DFT results

Al(CH3CH(CH2)CH3)Cl* → Al(CH3CH(CH2)CH3)* + Cl* on Al-terminated Ni2Al3(10-11) | optB88-vdW//rev-vdW-DF2 (remark: this method puts whole depositions too far uphill) | reaction energy E_rxn, non-interacting separate adsorbates -0.48 eV